formula  symmetry  theory  result
BaMg2Ni9  R-3m, no. 166  r2SCAN  5p-projected electron count per Ba site in the occupied bands 5.9; mean energy of the filled barium 5p states measured from the Fermi level -12.68 eV; 3d-projected electron count per Ni site in the occupied bands 8.9; mean energy of the filled nickel 3d states measured from the Fermi level -1.78 eV
CaCuSb  P-6m2, no. 187  r2SCAN  3d-projected electron count per Cu site in the occupied bands 9.8; mean energy of the filled copper 3d states measured from the Fermi level -3.40 eV; 5s-projected electron count per Sb site in the occupied bands 1.7; mean energy of the filled antimony 5s states measured from the Fermi level -10.09 eV; 5p-projected electron count per Sb site in the occupied bands 4.7; mean energy of the filled antimony 5p states measured from the Fermi level -3.09 eV
RbNpS2  P6_3/mmc, no. 194  r²SCAN+rVV10  4p-projected electron count per Rb site in the occupied bands 6.0; centroid of the occupied Rb 4p PDOS (E_VBM = 0) -12.02 eV; 6d-projected electron count per Np site in the occupied bands 1.9; 5f-projected electron count per Np site in the occupied bands 4.2; centroid of the occupied Np 5f PDOS (E_VBM = 0) -0.69 eV; 3p-projected electron count per S site in the occupied bands 4.8
C6H5NO7PbS  P-1, no. 2  r²SCAN+rVV10  2p-projected electron count per N site in the occupied bands 1.9; centroid of the occupied N 2p PDOS (E_VBM = 0) -7.99 eV; 1s-projected electron count per H site in the occupied bands 0.5; centroid of the occupied H 1s PDOS (E_VBM = 0) -6.40 eV; 6s-projected electron count per Pb site in the occupied bands 1.9; centroid of the occupied Pb 6s PDOS (E_VBM = 0) -5.60 eV